Calculated properties

Task: estimate the PBEsol result for a perfect crystal of C11b MoSi2 (mode I loading normal to (101) at 0 K, fixed cross-section, no shear, slip suppressed by the minimum cell size, tension positive).
Answer: σn at ε = 30% 40.9 GPa

Task: estimate the RPBE result for a perfect crystal of L12 Al3Sc (mode I loading normal to (210) at 0 K, fixed cross-section, no shear, slip suppressed by the minimum cell size, tension positive).
Answer: σn at ε = 0% 0.0 GPa, σn at ε = 3% 4.3 GPa, σn at ε = 6% 7.6 GPa, σn at ε = 9% 9.6 GPa, σn at ε = 12% 11.0 GPa and σn at ε = 15% 12.2 GPa

Task: estimate the r2SCAN result for Ru substituting for Cu at the Σ5 (310)[001] symmetric tilt grain boundary in fcc Cu (one Ru atom per 0.20 nm² of boundary, pulled along its normal at 0 K with the lateral lattice held, 40-site bicrystal 3.6 Å across at its narrowest with boundaries 12 Å apart, strain counted from the clean bicrystal's length, tension positive) (remark: not fully relaxed).
Answer: σn at ε = 21% 12.0 GPa and σn at ε = 24% 11.6 GPa

Task: estimate the PBEsol result for the (112)[1-10] symmetric tilt grain boundary in C11b WSi2 (0 K tensile test along the boundary normal without Poisson contraction, 42-site bicrystal, smallest width 4.5 Å, boundary separation 14 Å, cutoff energy 450 eV, strain referenced to the pristine bicrystal length, tensile positive).
Answer: σn at ε = 0% 0.4 GPa, σn at ε = 3% 11.6 GPa, σn at ε = 6% 19.6 GPa, σn at ε = 9% 24.3 GPa, σn at ε = 12% 26.7 GPa and σn at ε = 13.5% 27.3 GPa